- SiO2(101) (α-cristobalite, 4.9 single silanols/nm²), reaction O-AlMe2* + H2 → O-AlHMe* + CH4 (co-reactant's ligand exchange; following O-H* + AlMe3 → O-AlMe2* + CH4; the grafted Al is bonded to one O and one OH of the surface), simulation cell of area 1.63 nm²: HSE06-D3(BJ)//r2SCAN+rVV10 (remark: not checked against measurements) adsorption energy before reaction (negative if bound) -0.07 eV, reaction energy (from the separated reactants to the separated products) -0.24 eV, reaction energy (from the separated reactants to the separated products, at the best site found) -0.36 eV, reaction energy (from the separated reactants to the adsorbed products, before desorption) 0.24 eV